When VRaS3 in P63/mmc is calculated with DFT (LDA), the reflectance at 58.4 nm by TDDFT is 23.1 %, the reflectance at 30.4 nm by TDDFT is 0.19 %, the depth of absorption at 58.4 nm by TDDFT is 9.0 nm and the depth of absorption at 30.4 nm by TDDFT is 76.8 nm. When RhThH3 in Pm-3m is calculated with DFT (r2SCAN), the net magnetic moment is 0.00 μB/atom.